Calculations on one N2 molecule in Y2Si2O7 glass (at one cell's lowest site, centred 2.6 Å from the nearest atom of the undisturbed glass, closest contact N to O 2.52 Å) with rev-vdW-DF2 on r2SCAN+rVV10 geometries (remark: not checked against measurements; a learned potential made the glass) yield an incorporation energy E_inc (free-gas reference, negative means bound) of 0.35 eV.

With PBEsol on r2SCAN geometries, we obtain for interstitial Mn in amorphous Si2N2O (charge 0, mean over cells' lowest sites) (remark: not checked against measurements; a learned potential made the glass; the guest binds to a flaw of the glass in some cells; the glass settled further in some cells; this method may prefer other sites) a dissolution energy relative to bulk Mn of 1.42 eV and a solution energy relative to a free Mn atom of -3.13 eV.

Calculations on Hf at the Nb position (Hf_Nb) in NbSi2 (P6222, #180) (rich limits set by the pure elements or spontaneous vacancies, ignoring other compounds) with PBEsol on r2SCAN geometries (remark: not checked against measurements) yield a dissolution energy of Hf from bulk Hf (Nb-rich) of 0.17 eV and a dissolution energy of Hf from bulk Hf (Si-rich) of -1.81 eV.

Calculations on Rh at the C position (Rh_C) in ZrC (Fm-3m, #225) (rich limits set by the pure elements or spontaneous vacancies, ignoring other compounds) with RPBE on r2SCAN geometries (remark: not checked against measurements) yield a dissolution energy of Rh from bulk Rh (Zr-rich) of 3.33 eV and a dissolution energy of Rh from bulk Rh (C-rich) of 4.20 eV.

With r²SCAN, we obtain for interstitial Cr in amorphous Si3N4 (charge +3, Fermi level at mid-gap, mean over cells' lowest sites) (remark: not checked against measurements; a learned potential made the glass; the guest binds to a flaw of the glass in some cells; the glass settled further in some cells) a dissolution energy relative to bulk Cr of 2.39 eV and a solution energy relative to a free Cr atom of -1.10 eV.

Calculations on Hf at the Nb position (Hf_Nb) in NbN (P-6m2, #187) with PBEsol on r2SCAN geometries (remark: not checked against measurements) yield a Hf impurity formation energy, referenced to bulk Hf and bulk Nb of -0.37 eV.

With r2SCAN+rVV10 on rescaled r2SCAN geometries, we obtain for F trapped at a vacancy in V (Im-3m, #229) (F next to 5 V, including the vacancy's formation, F taken from HF with release of H2) (remark: not checked against measurements; run without spin, though r2SCAN would give the crystal moments) a solution energy without ZPE correction of 1.61 eV and an E_sol incl. r2SCAN ZPE of 1.56 eV.

Calculations on In at the Nb position (In_Nb) in Nb4N3 (I4/mmm, #139) (the lowest of the inequivalent sites, rich limits set by the pure elements or spontaneous vacancies, ignoring other compounds) with r²SCAN (remark: not checked against measurements) yield a dissolution energy of In from bulk In (Nb-rich) of 3.37 eV and a dissolution energy of In from bulk In (N-rich) of 1.75 eV.

With PBEsol on r2SCAN geometries, we obtain for interstitial Ru in amorphous TeO2 (charge -1, Fermi level at mid-gap, mean over cells' lowest sites) (remark: not checked against measurements; a learned potential made the glass) a dissolution energy relative to bulk Ru of 2.01 eV and a solution energy relative to a free Ru atom of -5.76 eV.

With r2SCAN+rVV10 on r2SCAN geometries, we obtain for an extra Ir atom in amorphous ZrSiO4 (charge +2, Fermi level at mid-gap, mean over cells' lowest sites) (remark: not checked against measurements; a learned potential made the glass) a dissolution energy relative to bulk Ir of 3.21 eV and a solution energy relative to a free Ir atom of -4.36 eV.

With RPBE on r2SCAN geometries, we obtain for Fe in an interstitial position (Fe_i) in RuSi (Pm-3m, #221) (remark: not checked against measurements) a dissolution energy of Fe, referenced to bulk Fe of 5.45 eV.

With PBEsol on r2SCAN geometries, we obtain for an extra Zn atom in amorphous W64B20N16 (relaxed from the largest voids, mean over sites) (remark: not checked against measurements; a learned potential made the glass) a dissolution energy relative to bulk Zn of 0.98 eV.